First-principles data

vdW-DF2 run on SiH3(NMe2) adsorbed on bare Mo(110), coverage 0.89 per nm², intact (remark: at best metastable, as a reacted form is lower in r2SCAN+rVV10) finished: shortest Si_ads–Mo_surf bond distance = 2.62 angstrom